Computed values

1. substitutional Ru on the Al site at the Σ3 (112)[1-10] symmetric tilt grain boundary of CsCl-type NiAl, substitutional at an Al site 1.3 Å from the GB plane, one solute per 0.80 nm²: r²SCAN (remark: not checked against measurements; a lower, rearranged form isn't counted) segregation energy from a substitutional site in bulk NiAl (negative if bound) -0.54 eV
2. Hf(OMe)4 adsorbed on TiN(111), with a full layer of O in the places of the next N, and H on one O in three, non-dissociative adsorption, θ = 1.08 nm⁻²: rev-vdW-DF2 (remark: not checked against measurements; an idealized termination; counts from the monomer, though the vapour can be largely dimers) adsorption energy (negative if bound) -2.05 eV
3. SnH4-adsorbed α-cristobalite SiO2 (101) surface, 4.9 single silanol groups/nm², non-dissociative adsorption, θ = 0.61 nm⁻²: r2SCAN+rVV10 net Bader charge on the adsorbate 0.02 e, vacuum level shift on adsorption 0.02 eV
4. Si2N2O [Cmc21], B on Si's site, charge 0, spin 1/2, about C1 symmetry, nucleus: N with 1 B at 1.56 Å and 2 Si at 1.72 Å, 2.6 Å from the atom with the most spin: r2SCAN on HSE06 geometries quadrupole coupling eQVzz/h of ¹⁴N -1.73 MHz, net spin on the atom (in its Voronoi cell) 0.073 electrons